Simulation summary

Q: What does r2SCAN give for an O atom (bonded to 2 In, 1 Ga and 1 Zn; 3.26 Å from the defect) at an O vacancy (charge 0; the missing O was bonded to 1 In, 1 Ga and 1 Zn; nearest metals Ga at 1.5 Å, In at 1.9 Å, Zn at 3.0 Å, Zn at 3.4 Å and Zn at 3.7 Å) in low-density non-crystalline InGaZnO$_{4}$ (mass density 5.24 g/cm³) (remark: such values missed their lab check; a learned potential made the glass)?
A: The quadrupole coupling C_Q of ¹⁷O is 2.88 MHz and the field-gradient asymmetry η is 0.27.